First-principles data

| Compound | Symmetry | System | Theory | Result |
|---|---|---|---|---|
| Cd3PBrI2 | Pm | - | HSE | computed energy gap 2.13 eV |
| MgZrRuAg | P4mm | at the lattice parameters of MgZrRuRh | HSE | computed energy gap 0.00 eV |
| LuCu4In | F-43m | - | r²SCAN | min. optical phonon freq. at Γ (imag. as negative) 115.0 cm^-1 |
| Mg2CdIr9 | Imm2 | - | GGA-PBEsol | polycrystalline longitudinal sound velocity 5.012 km s⁻¹; polycrystalline shear wave velocity 2.710 km s⁻¹; Debye temperature from elastic wave velocities 369.4 K |